Task: estimate the r²SCAN on r²SCAN+rVV10 geometries result for a C atom (in C12H9Co2O6; bonded to C and 2 Co, and to Pt of the surface) of reacted dicobalt hexacarbonyl tert-butylacetylene (split into C12H9Co2O6 (on Pt) and H (on Pt)) on bare Pt(111) (coverage 0.94 per nm²) (remark: other products may be lower).
Answer: Bader charge of C (ground state) -0.38 e, Bader charge of C (with the core hole, counting its charge) -1.05 e and adsorbate's gain of Bader electrons with the core hole (which overstates the charge transfer) 1.05

Task: estimate the RPBE at r²SCAN's lattice result for the (F_i + Sn_Ga) complex in α-GaN (charge 0, Cs symmetry, local vibrational mode: the 2nd highest of 6, mostly of atoms other than the defect's F).
Answer: harmonic wavenumber 786 cm-1

Task: estimate the RPBE//rev-vdW-DF2 result for the reaction CH3CH2OH* → CH3CHOH* + H* on Rh(111) precovered with 1.9 (Cp) per nm² (1.57 nm² cell) (remark: it binds differently on the clean surface; the clean surface's cell may differ in width).
Answer: energy of the transition state less that on the clean surface, both relative to the gas 0.22 eV

Q: What does PBEsol on HSE06 geometries give for the complex formed by vanadium replacing Si and P replacing Si in 4H-SiC (space group P6_3mc) (4H polytype, charge +1, spin 1/2, on the quasi-cubic site of Si and the quasi-cubic site of Si, about C1 symmetry, nucleus: V with 4 C at 1.95 to 2.00 Å, part of the defect and with the most spin) (remark: transition-metal guests' couplings missed their lab check; the orbital term is left out, and may be large)?
A: The isotropic ⁵¹V hyperfine coupling a is -57.1 MHz and the axial ⁵¹V hyperfine coupling b (A∥ = a + 2b) is -72.4 MHz.

Task: estimate the HSE06-D3(BJ)//r²SCAN+rVV10 result for the reaction GaCl3(CH3CN)* + 3 H* (on O) → Ga vacancy holding 3 H + GaCl3(CH3CN)(g) at a top Ga atom (originally bonded to 3 O) on bare beta-Ga2O3(010) (surface unit cell of 1.37 nm²) (remark: not checked against measurements; a state may be metastable; the surface is metastable, as it has a lower form).
Answer: desorption energy of the etch product 3.15 eV

Q: What does LAK on r²SCAN geometries give for an O atom (bonded to 3 In and 1 Ga; 3.44 Å from the defect) at an O vacancy (charge +2; the missing O was bonded to 3 In and 1 Ga; nearest metals In at 2.1 Å, Ga at 2.4 Å, In at 2.5 Å, In at 2.7 Å and Ga at 3.3 Å) in non-crystalline In-Ga oxide of metal composition In:Ga = 3:1 (remark: such values missed their lab check; a learned potential made the glass)?
A: The quadrupole coupling C_Q of ¹⁷O is 3.31 MHz.

Q: What does r2SCAN meta-GGA give for ordered B-for-Ga substitution (1 per 8 Ga sites) in gallium arsenide (GaAs) (space group F-43m) (electrically neutral F-43m cell of Ga7BAs8, tensile test along [111], fully relaxed apart from the imposed strain) (remark: the structure may change to another form before the highest stress)?
A: The transverse strain (along [1-10], at 22.5% tensile strain) is -1.5 %.

Task: estimate the r2SCAN meta-GGA result for N replacing O near the interface of SiO2 on the polar GaN surfaces (depth 1.3 Å in a-SiO2 from interface 1 with the Ga face (0001) of GaN, site with 1 Ga and 1 Si neighbours) (remark: one site in one model; the same calculation in HSE06 missed its lab check).
Answer: transition level above valence band of GaN (0/-1) 1.49 eV

Q: What does DFT-LDA give for t-phase HfO2 (P42/nmc) with 6.25% Tm (cation-site basis) and 1.56% compensating O vacancies (O-site basis) (cell and ions relaxed to zero stress, single Hf30Tm2O63 SQS cell) (remark: the same calculation in r2SCAN+rVV10 missed its lab check)?
A: The energy relative to the polar Pca21 phase is 27.6 meV per formula unit.

Q: What does a collision-limit estimate on r²SCAN-D4//PBE0-D3(BJ) with Lindemann falloff give for the gas-phase reaction cyclo[C(CO)CHCHCHCH] → cyclo[CCHCHCHCH] + CO (remark: not checked against measurements; the products need a change of spin)?
A: The log10 of an upper bound on the rate constant in s⁻¹ (300 °C, in 100 Pa of N2) is -10.4.

Q: What does HSE06 on r²SCAN+rVV10 geometries give for layered hexagonal Al0.75Sc0.25N, flatness imposed, with 2.08% cation-site and 2.08% N-site compensating vacancy concentrations (cell and ions relaxed to zero stress, single Al35Sc12N47 SQS cell) (remark: not checked against measurements)?
A: The highest filled level relative to the wurtzite phase's (aligned at the anions) is 0.35 eV and the lowest empty level relative to the wurtzite phase's (aligned at the anions) is 0.41 eV.

Q: What does optB86b-vdW on r²SCAN geometries give for Be hopping between interstitial positions in tantalum nitride (TaN) (space group P-6m2) (remark: not checked against measurements)?
A: The migration barrier (within the (001) plane) is 4.21 eV, the upper bound on the migration barrier (in all three dimensions) is 5.43 eV and the solution energy at the highest saddle (against bulk Be) is 7.28 eV.

Q: What does r2SCAN meta-GGA give for a vacant As site near the interface of Al2O3 with As-terminated GaAs(001) (3.6 Å into the GaAs from interface 1, the upper As-terminated (001) face of GaAs against Al2O3, at a site bonded to 4 Ga) (remark: one site in one model; one charge is only metastable; includes a wider rearrangement of the stack; the defect moves or rebonds away from this site; the same calculation in HSE06 missed its lab check)?
A: The transition level above valence band of GaAs (+3/+1) is -0.34 eV and the transition level above valence band of GaAs (+2/+1) is -0.67 eV.

Task: estimate the r2SCAN meta-GGA result for the (H_i + Ta_Hf) complex in hafnium zirconium oxide (HfZrO4) (space group Pc) (N↑ − N↓ equivalent to 1 μB at q = +1 and 0 μB at q = 0, higher-lying local minimum at q = +1) (remark: one charge is never the lowest (negative U); such energies were too low in their lab check).
Answer: vertical photoionization energy (electron release from charge 0) 4.36 eV

Task: estimate the r²SCAN-D4/SMD//B3LYP-D4 with no outer waters result for the reaction of aqueous Au(C3H4N2)(OH) with C3H3N2⁻ to form Au(C3H3N2)2⁻ and H2O (ligand, in any protonation state: pyrazole) (remark: the same calculation in ωB97M-V/SMD missed its lab check; the method's mean absolute error on like measurements is 10.1 log units).
Answer: log10 of the binding constant at 25 °C 13.1

Q: What does r²SCAN on PBEsol geometries give for random substitution of copper by bromine in Cu (space group Fm-3m) (concentration of 5.8 per 100 host sites)?
A: The density of states at the Fermi level is 0.27 states/(eV atom).

Task: estimate the DD-PBE0 on HSE06 geometries result for the (Zn_Al + C_O) complex in alpha-Al2O3 (space group R-3c) (charge +2, spin 1/2, about C1 symmetry, nucleus: Al with 5 O at 1.84 to 1.99 Å and 1 C at 2.18 Å, 2.18 Å from the atom with the most spin) (remark: the isotropic part lacks core polarization).
Answer: isotropic ²⁷Al hyperfine coupling a 16.8 MHz and axial ²⁷Al hyperfine coupling b (A∥ = a + 2b) 5.91 MHz

Q: What does HSE06 on r²SCAN geometries give for an O atom (bonded to 4 In; 3.83 Å from the defect) at an O vacancy holding one H (charge +1; as H on metal; the missing O was bonded to 2 In and 2 Zn; nearest metals Zn at 1.9 Å, In at 2.1 Å, In at 2.2 Å, Zn at 2.3 Å and Zn at 3.0 Å) in non-crystalline In-Zn oxide of metal composition In:Zn = 1:1 (remark: such values missed their lab check; a learned potential made the glass)?
A: The quadrupole coupling C_Q of ¹⁷O is 2.14 MHz.

Q: What does LAK with a full core hole on r²SCAN geometries give for an O atom (of a hydroxyl; neighbours In at 2.15 Å (which has 6 O), In at 2.25 Å (6 O), In at 2.27 Å (6 O); H at 0.992 Å; 0.99 Å from the defect) at interstitial H (charge +1; as a hydroxyl; nearest metals In at 2.6 Å, In at 2.6 Å, In at 2.6 Å, In at 2.7 Å and In at 2.8 Å) in non-crystalline In2O3 (broadening of 1 eV, energy axis shifted so the ZnO peak matches experiment) (remark: not checked against measurements; a learned potential made the glass)?
A: The peak cross-section of the O K-edge absorption (1st of 2 peaks) is 0.74 Mb and the peak cross-section of the O K-edge absorption (2nd of 2 peaks) is 1.50 Mb.

Task: estimate the r2SCAN meta-GGA result for a Zn atom (bonded to 4 O at 1.86 to 2.28 Å) in non-crystalline Ga-Zn oxide of metal composition Ga:Zn = 1:2 (pristine structure from quench run 3) (remark: such values missed their lab check; a learned potential made the glass).
Answer: quadrupole coupling C_Q of ⁶⁷Zn 36.7 MHz and field-gradient asymmetry η 0.82

Q: What does optB86b-vdW on r²SCAN geometries give for Au diffusing by the vacancy mechanism in titanium aluminum carbide (Ti2AlC) (space group P6_3/mmc) (replacing aluminum, with an aluminum-site vacancy as its partner) (remark: the same calculation in r2SCAN missed its lab check; diffusion in real samples may be far faster)?
A: The activation energy of diffusion with equilibrium vacancies (against bulk Al) is 3.68 eV.

Task: estimate the HSE06 hybrid DFT result for K on Al's site in AlSb (space group F-43m) (remark: a further charge may be stable).
Answer: highest stable charge 0.00 e and lowest stable charge -2 e

Q: What does HSE06 hybrid DFT give for the Be_i defect in zircon-type HfSiO4 (ground-state configuration along the migration path) (remark: not checked against measurements)?
A: The lowest principal value of the elastic dipole (positive if it expands the crystal) (charge +2, Fermi level at the valence band top) is 3.3 eV, the middle principal value of the elastic dipole (positive if it expands the crystal) (charge +2, Fermi level at the valence band top) is 6.3 eV and the highest principal value of the elastic dipole (positive if it expands the crystal) (charge +2, Fermi level at the valence band top) is 6.9 eV.

Task: estimate the PBE0-D3(BJ) on r²SCAN+rVV10 geometries result for the reaction Ca-O + H2 → Ca-H + H-O of one molecule with one Ca-O bond in glassy CaMgSi2O6 (one typical bond of length 2.33 Å, attacked Ca linked to 8 O, leaving O linked to 1 Si, 1 Mg and 2 Ca making 84°, 91° and 140° with the bond) (remark: barely checked against measurements; a learned potential made the glass; other bonds change too; probably about 0.2 eV too low, to judge by coupled cluster on molecules; the search is unsure in glasses with a metal; includes the molecule's move from another atom, where it may react more easily).
Answer: activation barrier (from the molecule's lowest state beside the bond) 1.48 eV